Calculated properties

Compound  Space group  Case  Functional  Remark  Result
a single Sb adatom at an A step (with a square microfacet) of Al(111)  -  -  transition-state theory on r²SCAN+rVV10  this method missed its lab check on barriers  jump rate per path parallel to the step at its foot, 25 °C 280000 s⁻¹; jump rate per path parallel to the step at its foot, 100 °C 6.6e+06 s⁻¹; jump rate per path parallel to the step at its foot, 250 °C 2.5e+08 s⁻¹; jump rate per path parallel to the step at its foot, 400 °C 1.8e+09 s⁻¹
cubic boron arsenide  F-43m  constant hydrostatic P = −2 GPa, tension ∥ [111], other σ_ij relaxed, σ and ε referenced to the state under P alone  HSE06 on r²SCAN geometries  not checked against measurements  tensile σ_ideal (estimated at r2SCAN ε_peak) 28.5 GPa
zinc-blende SiGe  -  Zn at an interstitial site (Zn_i), ordered alloy phase, nearly tetrahedral (~Td) spin-1/2 center, charge state +1  PBEsol on HSE06 geometries  another electronic state than HSE06's; not a gapped ground state in this method  spin population summed over all Ge atoms 0.51 electrons; spin population summed over all Si atoms 0.50 electrons; spin population summed over all Zn atoms 0.00 electrons
t-phase HfO2 (P42/nmc) with 6.25% Ca (cation-site basis) and 3.12% compensating O vacancies (O-site basis)  -  in-plane lattice fixed to the polar phase's (111) plane at -2% biaxial strain, most stable orientation of this phase, one Hf30Ca2O62 special quasirandom structure  DFT-PBEsol  the same calculation in r2SCAN+rVV10 missed its lab check; the tetragonal cell is distorted, and is tetragonal only on average  total energy relative to the ferroelectric orthorhombic (Pca2_1) film -37.8 meV per formula unit
gas-phase ion-pair formation e⁻ + Co(MeCp)(chd) → Co(MeCp)⁻ + chd⁺ + e⁻  -  chd: 1,3-cyclohexadiene  B2GP-PLYP-D3(BJ)//ωB97X-D3(BJ)  not checked against measurements; the double hybrid and the other functionals disagree  0 K thermochemical limit for the reaction 10.91 eV
aluminum nitride  -  W-on-Al substitution (W_Al), +2 charge state with 1 unpaired e⁻  DFT-HSE06  from a small supercell, whose images affect the defect strongly; the force constants are rough  W self-force constant along the softest principal axis 26.4 eV/Å²; on-site force constant of W along the intermediate principal axis 36.0 eV/Å²; on-site IFC of W (stiffest axis) 39.6 eV/Å²
otherwise hydrogen-terminated Si(110) surface  -  band of the Si-H stretch of SiH2 bonded to Ge and Si (2 modes per cell) at the reacting site after the step Si2H6(g) → Si2H5* + H* (at two bonded surface atoms (bare Si and bare Ge)), supercell cross-section 1.3 nm²  r²SCAN+rVV10  not checked against measurements; the product may have lower forms  I_IR per cell (E ⊥ surface) 12 km/mol
α-aluminum oxide  -  Co-on-Al substitution (Co_Al), charge -1, spin 3/2, about C3 symmetry, nucleus: Al with 6 O at 1.86 to 1.98 Å, 3.44 Å from the atom with the most spin, mean of 3 alike  r²SCAN on HSE06 geometries  -  ²⁷Al quadrupolar coupling constant -4.25 MHz; integrated spin magnetization in the atom's Voronoi volume 0.002 electrons
a Si dangling bond (backed by one Ge, one O and one Si) near the interface of SiO2 on Si0.5Ge0.5(001) strained to Si  -  0.7 Å into the Si0.5Ge0.5 from interface 2, total charge 0, reaction: Si-H → H in one of that atom's back bonds  HISS + transition-state theory with a kT/h prefactor  one path at one site in one model; the same calculation in HSE06 missed its lab check  log10 k_f (k_f in s⁻¹, ZPE-corrected) at 125 °C -13.8; log10 k_f (k_f in s⁻¹, ZPE-corrected) at 400 °C -2.7
orthorhombic disilicon dinitride oxide  Cmc2_1  Al-F pair (Al_Si–F_O), charge -1, spin 1/2, about C1 symmetry, nucleus: Al with 3 N at 1.83 to 1.87 Å and 1 F at 1.84 Å, part of the defect, 2.86 Å from the atom with the most spin  DD-PBE0 on HSE06 geometries  this charge is never the stable one  ²⁷Al quadrupolar coupling constant 9.83 MHz; integrated spin magnetization in the atom's Voronoi volume 0.122 electrons
the reaction Si3H8* → SiH3SiH2SiH2* + H* on Si-terminated Mo3Si(110) precovered with 3.7 PF3 per nm²  -  1.35 nm² cell  RPBE//rev-vdW-DF2  not checked against measurements; the layer rearranges into a higher form than its reference, and a lower one may exist  energy change of the surface reaction, each species adsorbed on its own -0.27 eV
non-crystalline GeSe  -  reaction Ge-Ge + H2S → Ge-SH + H-Ge of one molecule with one Ge-Ge bond, lowest value found among bonds of this type  r²SCAN on r²SCAN+rVV10 geometries  the same calculation in r2SCAN+rVV10 missed its lab check on reaction energies; a learned potential made the glass  net reaction energy E_rxn (reference: molecule in vacuum and empty glass matrix, negative values favorable) 0.73 eV
fragmentation of surface-bound Mo(NH2)Cl5 into surface-bound MoCl5 and NH2 on the (001) face of beta-Mo2N terminated by molybdenum and nitrogen  -  -  RPBE//rev-vdW-DF2  the path may rise further; only an estimate, as no saddle converged; further bonds break past the saddle  forward barrier E_a,fwd, referenced to the adsorbed reactant 0.66 eV
antipolar orthorhombic (Pbca) ZrO2 with N on 1.56% of the anion sites and H on 1.56% of the anion sites  -  variable-cell relaxation to zero stress, Zr32O62NH supercell  r²SCAN+rVV10  -  effective coordination number of H 2.8; average bond length l_av of H 2.183 angstrom
H-terminated 4H-SiC(0001) with bilayer steps  -  band of the bend of CH bonded to three Si (mixed with the antisymmetric Si-C stretch of CH bonded to three Si; 4 modes per cell) at the reacting site before the step H* + H* → H2(g) (at two neighbouring atoms of a step's edge (C-H and C-H); with very narrow terraces), supercell cross-section 2.6 nm²  DFT-PBEsol  not checked against measurements; rough, from few k-points  IR intensity per cell summed over both in-plane directions 480 km/mol
near-interface V_O, a-Al2O3 on bixbyite In2O3(001)  -  z = 5.2 Å into amorphous Al2O3, with z = 0 at interface 1  DFT-HSE06  one site in one model; shallow levels aren't counted; the defect moves or rebonds away from this site; a lower structure may be missing  thermodynamically stable charge state for all Fermi levels in the gap of bixbyite In2O3 2 e
Al solute at the Σ5 (210)[001] STGB in bcc W  -  sitting substitutionally on W positions, solute excess counted as 1.11 solute atoms per nm²  LAK + Landauer transport  the same calculation in r2SCAN missed its lab check on pure metals' clean boundaries; may not be converged  ΔRA relative to the clean boundary 0.15 fΩ m²; specific resistance (resistance × area) 1.74 fΩ m²; mean electron reflection probability 56.6 %; Landauer G/A 0.3243 ×10¹⁵ S/m²
gallium zinc oxide (amorphous, 1 Ga per 1 Zn)  -  Zn atom (bonded to 5 O; 3.97 Å from the defect) at interstitial H (charge +1; as a hydroxyl; nearest metals Ga at 2.4 Å, Zn at 2.6 Å, Zn at 2.6 Å, Ga at 2.6 Å and Zn at 2.7 Å)  HSE06 on r²SCAN geometries  such values missed their lab check; a learned potential made the glass  C_Q(⁶⁷Zn) 20.3 MHz
intact Ge–O bond near the interface between HfO2 and Ge(001)  -  0.0 Å into the Ge from interface 1, the upper (001) face of Ge against HfO2, total charge 0, reaction: Ge-O + H2 → Ge-H + H-O  DFT-HSE06  one path at one site in one model; the bonds that change differ from those named; an end point may not be fully relaxed; the path dips below its end; not checked against measurements  final-state energy relative to the isolated neutral site and gas-phase H2 0.24 eV
indium gallium oxide (amorphous, 1 In per 5 Ga)  -  Ga atom (bonded to 4 O; to 5 O without the defect; 3.90 Å from the defect) at an O vacancy (charge +2; the missing O was bonded to 3 Ga; nearest metals Ga at 1.9 Å, Ga at 2.2 Å, Ga at 2.8 Å, Ga at 3.0 Å and Ga at 3.3 Å)  DFT-r2SCAN  such values missed their lab check; a learned potential made the glass; includes a lasting rearrangement of the glass  C_Q(⁷¹Ga) 19.3 MHz; asymmetry parameter of the nuclear quadrupole interaction 0.16
SnS-type Janus monolayer SnSiTe2 having Si–Te atoms on the top face and Sn–Te atoms on the bottom face  -  relaxed from a polar initial structure  r²SCAN+rVV10  not checked against measurements; another form is lower than the polar one  metal-ion effective charge averaged over its polar off-centering 5.9 e
the aqueous cleavage of the Si-Si bond of SiH2(SiH3)-SiH3 (a cluster model of silicon) by water  -  4 further explicit waters, in pure water, direct path with no adduct  LC-ωPBE-D3(BJ)/SMD//B3LYP-D4  this method missed its lab check  overall free-energy barrier ΔG‡ (25 °C, largest climb from the reactants or any earlier minimum) 135.7 kJ/mol; lg(k/s⁻¹) per bond from Eyring theory in pure H2O at 25 °C -11.0
α-Ga2O3 (R-3c) with Mo/(Mo+Ga) = 6.25% (2.6×10²¹ cm⁻³)  -  regularly spaced neutral dopants, constrained to the pristine r2SCAN cell, no SO coupling  DFT-r2SCAN  not checked against measurements; one dopant per cell can't show mixed charge states  no. of free carriers per dopant (host conduction or valence band) 0.00
initially bare Rh(111), after adsorbing 8.0 F per nm²  -  reaction HF(g) → F(surface) + 1/2 H2(g), 0.75 nm² cell  rev-vdW-DF2//r²SCAN+rVV10  r2SCAN+rVV10 missed its lab check; r2SCAN+rVV10's magnetism here may be an artefact  avg. reaction energy, zero to current coverage 0.24 eV
amorphous In-Ga-Zn-O (In:Ga:Zn = 4:2:3)  -  Ga atom (bonded to 4 O; 3.92 Å from the defect) at an O vacancy (charge +2; the missing O was bonded to 4 In; nearest metals In at 2.3 Å, In at 2.5 Å, In at 2.6 Å, Zn at 3.2 Å and In at 3.4 Å)  DFT-r2SCAN  such values missed their lab check; a learned potential made the glass  C_Q(⁷¹Ga) -13.6 MHz; asymmetry parameter of the nuclear quadrupole interaction 0.61
bixbyite In2O3  Ia-3  Al on In's site next to Zn on In's site, charge 0, spin 1/2, on the In site with 6 O at a mean 2.18 Å and the In site with 6 O at a mean 2.19 Å, about C1 symmetry, nucleus: In with 6 O at 2.11 to 2.28 Å, 4.69 Å from the atom with the most spin  PBEsol on HSE06 geometries  a lower, rearranged state exists  NQCC of ¹¹⁵In -154 MHz; integrated spin magnetization in the atom's Voronoi volume 0.002 electrons
orthorhombic zirconium disilicide  Cmcm  randomly located oxygen interstitial defects (O_i), defect-to-lattice-site ratio 5.9:100  DFT-PBEsol  -  smallest nearest-neighbour separation between oxygen atoms 3.07 angstrom; minimum interatomic distance r_min for O-Zr pairs 2.08 angstrom; minimum interatomic distance r_min for O-Si pairs 1.65 angstrom; smallest nearest-neighbour separation between zirconium atoms 3.50 angstrom; minimum interatomic distance r_min for Zr-Si pairs 2.60 angstrom; smallest nearest-neighbour separation between silicon atoms 2.32 angstrom
gallium zinc oxide (amorphous, 5 Ga per 1 Zn)  -  O atom (bonded to 3 Ga; 2.71 Å from the defect) at an O vacancy holding two H (charge +2; as one H on metal and a hydroxyl; the missing O was bonded to 2 Ga and 1 Zn; nearest metals Ga at 1.8 Å, Ga at 2.1 Å, Zn at 2.5 Å, Ga at 2.9 Å and Ga at 3.1 Å)  LAK on r²SCAN geometries  such values missed their lab check; a learned potential made the glass  ¹⁷O C_Q 5.44 MHz
diamond-cubic Ge  Fd-3m  C on Ge's site next to N on Ge's site, at the measured lattice, charge -1, C3v symmetry, local vibrational mode: the 3rd highest of 3, shared by the defect's N and C  DFT-PBEsol  the cell may be too small  harmonic vibrational frequency (64-site supercell, single k-point) 300 1/cm
TaAs  I41md  free-standing 1.86 nm diameter [100] nanowire, 54 atoms per repeat, as Ta27As27  DFT-r2SCAN  partly reconstructed from the ideal cut; magnetic here, unlike the bulk, perhaps spuriously  mean change in bond length after relaxation, relative to the as-cut structure 0.3 %; max. NW cross-sectional width (nucleus to nucleus) 17.7 angstrom
fluorite PtAl2(110) under a thin melt-quenched Al2O3 layer  -  51 atoms/nm² layer, averaged over 2 samples, 148 Å² surface cell  DFT-r2SCAN  not checked against measurements; a learned potential made the layer  k∥-conserving fraction of electron reflection 0.30; interband reflection probability of electrons 0.53
monoclinic hafnia  P2_1/c  Sc-vacancy pair (Sc_Hf–v_O), O site, CN = 3 (Hf), d_avg = 2.08 Å, M = 1 μB (q = +2), 0 μB (q = +1)  DD-r²SCAN  the host also self-traps holes; from an extrapolated curve; such barriers missed their lab check, and real ones can be far lower  classical hole-capture energy barrier from the crossing of the configuration-coordinate curves, initial charge +1 0.06 eV; E_b (Marcus), hole capture, q = +1 0.08 eV